Task: estimate the PBE+rVV10L result for HgSbSe2 in P3m1, trigonal.
Answer: electronic density of states near the Fermi level (within about 0.2 eV) 0.632 states/eV per atom and mean Fermi velocity ⟨v_F⟩ 2.577 10⁵ m/s